formula; space group; system; functional; largest atomic shift in the host crystal [Å]
trigonal ordered Mg0.5Cd0.5Te; P3m1; neutral interstitial magnesium, supercell of 36 atoms; PBEsol; 2.861
GeSi2C2Sn; P3m1; neutral H interstitial, 24-atom cell; PBEsol; 0.217
monoclinic B3N2P; Cm; neutral boron vacancy (site 1 of 6), supercell of 36 atoms; PBEsol; 0.268
trigonal Ag5SnPbO6; P312; neutral interstitial lead, supercell of 26 atoms; r2SCAN; 1.487
trigonal K2PdC2; P-3m1; neutral hydrogen in an interstitial position, supercell of 30 atoms; PBE; 0.229
rhombohedral Al4HfZrC5; R3m; neutral interstitial carbon, supercell of 33 atoms; PBEsol; 0.577
ilmenite-type LiNbO3; R-3; neutral H interstitial, 40-atom cell; PBEsol; 0.350
orthorhombic MoReS2Te2; Imm2; neutral interstitial rhenium, supercell of 24 atoms; r2SCAN; 0.751